We ran PET-OMAD-S (machine-learned potential) on InN (indium nitride) (+3% shear strain between [1-100] and [0001]) and found that its E_strained − E_unstrained is 1.943 meV atom⁻¹ and its τ is 1.327 GPa.
We ran PET-OMat-S (machine-learned potential) on RhTiZr (P4/nmm) and found that its bulk elastic modulus is 142 GPa.
We ran HSE on MnTiF6 (Fm-3m) (-1% uniaxial strain along [111]) and found that its max. atomic spin moment ms is 4.473 μB, its E_strained − E_unstrained is 0.205 meV atom⁻¹ and its tension-positive uniaxial stress is -0.411 GPa.
We ran vdW-DF-C09 on ZnIr2V (P4/mmm) (+2% biaxial strain in the (001) plane, other dimensions held) and found that its average DOS within approximately ±0.2 eV of the Fermi level is 0.788 states/eV per atom and its mean Fermi speed is 4.659 10⁵ m/s.